First-principles data

InAl2GaBAs5 (Cm)
functional: LDA
effective mass of electrons: 0.33 m_e

SiS2F5 (C2/m)
functional: GAM
remark: doubtful: it includes the strain energy of another functional's geometry
formation energy per atom: -2.01 eV atom⁻¹

tetragonal ordered Ta0.5Nb0.5Mo3 (P4/mmm)
functional: PET-OMat-S (machine-learned potential)
remark: without LO-TO splitting
highest phonon wavenumber at q = 0 (without LO–TO splitting): 252 cm^-1

monoclinic Ag2ZnSiSe2S2 (C2)
functional: MS-PBEl
formation energy per atom: -0.38 eV atom⁻¹

Pd2NiSn4 (R-3m)
functional: MACE-MPA-0 (machine-learned potential)
Voigt–Reuss–Hill shear modulus: 26.82 GPa
VRH Young's modulus: 72.67 GPa
elastic stiffness coefficient c11: 112.7 GPa
elastic stiffness coefficient c12: 73.27 GPa
elastic stiffness coefficient c13: 65.52 GPa
elastic stiffness coefficient c33: 118.0 GPa

Hg5Se3Te2 (R3m), on the lattice of Cd5Se3Te2
functional: r²SCAN
average nearest-neighbor distance ⟨dNN⟩: 2.692 Å
Hg-site bond length averaged over the 4 nearest neighbours: 2.732 Å

triclinic Mg3Zn3S2Se2Te2 (P1)
functional: GGA-PBEsol
static k value: 9.2

orthorhombic AgGaTeS (I2_12_12_1)
functional: GGA-PBEsol
formation energy per atom: -0.34 eV atom⁻¹

Ba3Rh6ZnCd2 (C2/m)
functional: PET-OMat-S (machine-learned potential)
S-wave velocity of the polycrystalline material: 1.710 km s⁻¹
Debye characteristic temperature from elastic data: 193.3 K

Sc2InAl3Sb6 (Pm)
functional: GGA-PBEsol
calculated E_gap: 0.00 eV

orthorhombic Fr2Tl3InCl6 (Amm2)
functional: r²SCAN
effective mass of electrons: 0.61 m_e

orthorhombic BaSc2Zn2 (Cmmm)
functional: HSE12s
calculated E_gap: 0.00 eV